Calculated properties

[r2SCAN+D3(BJ)] orthorhombic TaMo3S8 (Pmm2, No. 25): electronic density of states near the Fermi level (within about 0.4 eV) = 0.209 states/eV per atom
[r2SCAN] tetragonal TiVO4 (P-421m, No. 113), uniaxial [001] strain of -2%: electronic density of states near the Fermi level (within about 0.4 eV) = 0.343 states/eV per atom, spin polarization near the Fermi level = 99.12 %, largest local magnetic moment (spin contribution) = 0.786 Bohr magnetons
[WC] La3TiAl2O9 (Cmmm), -0.8% biaxial strain in the (001) plane: electronic density of states near the Fermi level (within about 0.4 eV) = 0.242 states/eV per atom, spin polarization near the Fermi level = 38.62 %, largest local magnetic moment (spin contribution) = 0.625 Bohr magnetons
[PBE] orthorhombic RuCuAl12 (Amm2, No. 38), at a pressure of 2.5 GPa: electronic density of states near the Fermi level (within about 0.4 eV) = 0.413 states/eV per atom
[RPBE] monoclinic SnMoS4 (P21/m, No. 11), ε_biax = -1.5% in the (001) plane, all other strains zero: electronic density of states near the Fermi level (within about 0.4 eV) = 0.233 states/eV per atom
[PBEsol] WGeSi (Cm), -1.6% uniaxial strain along [001]: electronic density of states near the Fermi level (within about 0.4 eV) = 0.193 states/eV per atom, E_strain = 4.690 meV per atom, uniaxial stress (tension positive) = -6.620 GPa
[PBEsol] orthorhombic Ti2NbN3 (Pmmm, No. 47), under +2.25% shear between [001] and [010]: electronic density of states near the Fermi level (within about 0.4 eV) = 0.425 states/eV per atom, E_strain = 2.245 meV per atom, τ = 3.228 GPa
[r2SCAN] La5AgPb3 (P63/mcm), +2.4% biaxial strain in the (10-10) plane, other dimensions held (remark: doubtful): electronic density of states near the Fermi level (within about 0.4 eV) = 0.861 states/eV per atom
[PBE] orthorhombic ordered Hf1.5Zr0.5N (Imma, No. 74): electronic density of states near the Fermi level (within about 0.4 eV) = 0.440 states/eV per atom, E − E(Amm2 ordering) = 1.710 meV per atom
[PBE] cubic Co3NiSi8 (Pm-3m, No. 221), at a pressure of 8 GPa: electronic density of states near the Fermi level (within about 0.4 eV) = 0.284 states/eV per atom
[r2SCAN+rVV10] Nb3AlC2 (P63/mmc): electronic density of states near the Fermi level (within about 0.4 eV) = 0.267 states/eV per atom
[PBEsol] tetragonal Re2MoO9 (P4/mmm, No. 123): electronic density of states near the Fermi level (within about 0.4 eV) = 0.163 states/eV per atom
[LDA] hexagonal Hf3Mo2Ga3 (P63/mcm, No. 193): electronic density of states near the Fermi level (within about 0.4 eV) = 0.514 states/eV per atom
[PBEsol] monoclinic LiV2O4 (P21/m, No. 11), uniaxial [001] strain of -3%: electronic density of states near the Fermi level (within about 0.4 eV) = 0.527 states/eV per atom, spin polarization near the Fermi level = 84.70 %, largest local magnetic moment (spin contribution) = 1.347 Bohr magnetons
[PBE] orthorhombic TaW2O8 (Amm2, No. 38), uniaxial [010] strain of +1.6%: electronic density of states near the Fermi level (within about 0.4 eV) = 0.191 states/eV per atom
[PBE] orthorhombic WGe2SiO8 (Imm2, No. 44), at a pressure of 4 GPa: electronic density of states near the Fermi level (within about 0.4 eV) = 0.208 states/eV per atom
[PBE] monoclinic GeSi5C5Sn (Cm, No. 8): electronic density of states near the Fermi level (within about 0.4 eV) = 0.097 states/eV per atom
[PW91] orthorhombic ordered Ta0.125Nb0.875N (Pmm2, No. 25), +4.5% uniaxial deformation along [010], cell otherwise fixed: electronic density of states near the Fermi level (within about 0.4 eV) = 0.194 states/eV per atom
[r2SCAN+rVV10] monoclinic TaMo2CuAl7 (Cm, No. 8): electronic density of states near the Fermi level (within about 0.4 eV) = 0.367 states/eV per atom
[optB88-vdW] hexagonal HfRu3AlN3 (P-6m2, No. 187): electronic density of states near the Fermi level (within about 0.4 eV) = 0.492 states/eV per atom
[PBE] monoclinic Pt2Al9 (P21/c, No. 14), biaxially strained by +1.5% in the (001) plane: electronic density of states near the Fermi level (within about 0.4 eV) = 0.283 states/eV per atom
[rSCAN] tetragonal Ba2Ti2Fe2As4O (I4/mmm, No. 139), ε_biax = +3.6% in the (001) plane, all other strains zero (remark: doubtful): electronic density of states near the Fermi level (within about 0.4 eV) = 0.674 states/eV per atom
[LDA] tetragonal CoGa3 (P42/mnm, No. 136), uniaxial [001] strain of -0.5% (remark: doubtful: the average over energy may be far from the value at the Fermi level itself, and can even change the other way): electronic density of states near the Fermi level (within about 0.4 eV) = 0.339 states/eV per atom
[PBE] hexagonal WS3 (P6/mmm, No. 191), at a pressure of 6 GPa: electronic density of states near the Fermi level (within about 0.4 eV) = 0.525 states/eV per atom
[PBEsol] monoclinic Pt4Ni4Pd3Si5 (Pm, No. 6), under +2.25% shear between [010] and [001]: electronic density of states near the Fermi level (within about 0.4 eV) = 0.493 states/eV per atom, E_strain = 1.573 meV per atom, τ = 1.651 GPa
[TPSS] CrMoB4 (P-6m2): electronic density of states near the Fermi level (within about 0.4 eV) = 0.336 states/eV per atom
[r2SCAN+rVV10] trigonal W2MoNbSe8 (P3m1, No. 156), at a pressure of 4 GPa: electronic density of states near the Fermi level (within about 0.4 eV) = 0.202 states/eV per atom
[LDA] orthorhombic MoReSn2S8 (Pmm2, No. 25): electronic density of states near the Fermi level (within about 0.4 eV) = 0.350 states/eV per atom
[r2SCAN] monoclinic Ir4Pd4GeSi7 (Pm, No. 6): electronic density of states near the Fermi level (within about 0.4 eV) = 0.212 states/eV per atom
[PBEsol] Ir5Sn7 (I4mm), -4.5% biaxial strain in the (001) plane: electronic density of states near the Fermi level (within about 0.4 eV) = 0.324 states/eV per atom
[PW91] tetragonal ZrGeTiSiSe8 (I-4m2, No. 119), at a pressure of 10 GPa (remark: doubtful): electronic density of states near the Fermi level (within about 0.4 eV) = 0.480 states/eV per atom
[PBEsol] tetragonal Sr3Ru2O5Br2 (I4/mmm, No. 139), ε_biax = +3% in the (001) plane, all other strains zero: electronic density of states near the Fermi level (within about 0.4 eV) = 0.659 states/eV per atom, E_strain = 13.70 meV per atom, average in-plane stress (σxx + σyy)/2 (tensile > 0) = 4.037 GPa